First-principles data

r2SCAN+rVV10 predicts that NaMg2Bi2 in P-3m1 has a calculated density of 5.46 g/cm^3, an E_coh of 2.29 eV/atom and a DOS at the Fermi level of 0.629 per eV per atom.
Experimentally, GeO2 (amorphous, glass) has a density of 3.65 g/cm³. Experimentally, GeO2 (rutile, P42/mnm) has a band gap of 4.68 eV. B3LYP predicts that GeO2 in C2/m, monoclinic has a computed direct gap E_g^dir of 5.09 eV, a calculated density of 4.57 g/cm^3 and an energy above the lowest-energy combination of other phases of 145 meV atom⁻¹.
r²SCAN gives Cu6Pd4Po4Te7 in P-3m1, trigonal a net magnetic moment μ of 0.00 μB per atom.
isotropic Eliashberg theory in r2SCAN gives CaYRh4 in F-43m, cubic (spin-orbit: if heavy) an isotropic Eliashberg T_c (r2SCAN, SOC-corrected where applicable) of 0.4 K.
Boltzmann equation in r2SCAN predicts that Mg6HfV2O10 in P2_1/m, monoclinic (temperature: 300) (remark: without scattering by spins) has a lattice thermal conductivity (κ_xx + κ_yy + κ_zz)/3 at room temperature (r2SCAN, BTE) of 10.01 W/m-K, a 300 K lattice thermal conductivity (LTC) in the lowest-κ direction from r2SCAN Boltzmann transport calculations of 3.68 W/m-K and a κ_L anisotropy (max/min) at room temperature from the r²SCAN phonon BTE of 4.19.
HSE gives SrLa2O2(O2)2 in C2/m, monoclinic a computed direct gap E_g^dir of 5.16 eV.
DD-r2SCANH with spin-orbit coupling gives LaGeSbO6 in P312, trigonal a lowest direct band-to-band transition energy minus band gap in DD-r2SCANH of 0.16 eV.
r²SCAN predicts that the (0 0 1) surface of KCu4Se3 in P4/mmm, tetragonal has a surface energy of 0.33 J/m2.
HSE06 with spin-orbit coupling where it matters gives Li3CdZn2In3As3P3 in Pmm2, orthorhombic (carriers: both) a m_e* of 0.09 m_0.
r2SCAN+rVV10 gives Cs2TlAs4P3 in Cc a shear modulus of 5 GPa and a Young's modulus of 14 GPa.
r²SCAN gives BaCaMgWN4 in I-4, tetragonal a net magnetic moment μ of 0.00 μB per atom.
HSE predicts that NaCu2AsS4 in Pmn2_1, orthorhombic has a computed direct gap E_g^dir of 1.89 eV.